DFT results

DFT-PBEsol gives In5Al7Fe9 (P1, no. 1) a calculated Eg of 0.00 eV. DFT-r2SCAN gives a W atom occupying a Ta lattice site (site 2 of 4) in MoTa7 (P2/m, no. 10) (1 in every 28 substituted) a density of states N(E) averaged over approximately EF ± 0.4 eV of 1.113 states/eV per atom. DFT (LDA) predicts that a (100) slab of Ga3CuTi3 (C2/m, no. 12) (9.8 Å slab) has a work function Φ of 3.80 eV. DFT-PBEsol predicts that Al substituting for Sn (site 3 of 3) in SrSn5Te6 (C2/m) (1 in 15) (remark: doubtful) has an energy of substitution of 0.54 eV. DFT-r2SCAN gives ordered Al0.75Ga0.25Sb0.75As0.25 (R3m, no. 160) a conduction-band effective mass of 0.14 m₀. rVV10 predicts that a 2D form of indium sulfide (Cmc21, no. 36) (2 layers thick) has an energy of cleavage of 0.37 J/m². DFT-r2SCAN gives a neutral Mg-site vacancy in Mg2SrH6 (P4/mmm, no. 123) (72-atom supercell) (remark: doubtful: the moment doesn't fit the electron count, so bands are partly filled on this k-mesh) a net μ_spin per cell of 0.963 μB and a largest atomic spin magnetic moment of 0.702 μB. vdW-DF-cx predicts that ordered VMoS2Te1.5Se0.5 (Pm, no. 6) has a magnetization M of 0.12 μB per atom. DFT-PBEsol gives a neutral Cl-site vacancy (next to 1 Ag) in AuAgFr2Cl6 (I4/mmm, no. 139) (30-atom cell, μi = μi(pure element)) a formation enthalpy of 1.66 eV. DFT-PBEsol gives a neutral Cu-site vacancy (6-fold site) in Zn2Cu7Y3 (C2/m, no. 12) (36-atom supercell) a density of states N(E) averaged over approximately EF ± 0.4 eV of 0.576 states/eV per atom. HISS predicts that NaPrTiO4 (P4/nmm) has a largest atomic spin magnetic moment of 1.863 μB. DFT-PBEsol predicts that Cu3Co3Pt2 (C222, no. 21) has a calculated Eg of 0.00 eV. DFT-HSE06 gives a Hf atom occupying a Sc lattice site in InCoIrSc (F-43m, no. 216) (1 in every 8 substituted) (remark: doubtful) a spin polarisation of the electronic states near the Fermi level of -12.93 %, a net μ_spin per cell of 6.885 μB and a largest atomic spin magnetic moment of 1.696 μB. DFT-HSE06 gives KMgCl3 (P4/mbm) a calculated largest energy gap near the Fermi level of 6.003 eV and a calculated energy gap between occupied and unoccupied states of 6.003 eV. DFT-PBEsol gives BaGeN2 (I-42d, no. 122) a mean atomic volume of 15.5 Å³ per atom. DFT-r2SCAN gives a (11-20) slab of ordered Zr2CTe0.5Se0.5 (P-6m2, no. 187) (5.2 Å slab) a density of states N(E) averaged over approximately EF ± 0.2 eV of 0.461 states/eV per atom.